First-principles data

When Tiᵢ in 3C-silicon carbide (ground-state configuration along the migration path) is calculated with DFT-PBEsol (remark: not checked against measurements), the isotropic principal value of the elastic dipole (positive if it expands the crystal) (charge +4, Fermi level at the valence band top) is 23.3 eV.
We ran RPBE//r²SCAN+rVV10 on the etch step *AlI2 + *I → AlI3(g) (the Al is an adatom, and takes I from the terrace) on Al(111) with 0.9 I per nm² on its terrace (1.10 nm² cell) (remark: not checked against measurements; a higher saddle may lie on the way) and found that its activation barrier is 0.06 eV, its reverse barrier (from the adsorbed products) is 0.21 eV and its overall barrier (largest rise from any state to a later one, desorption included) is 0.66 eV.